Computed values

Within DFT (PBEsol), hexagonal niobium manganese arsenide (NbMnAs) (space group P-62m) (remark: not the ground state) is found to have an incompressibility of 210 GPa.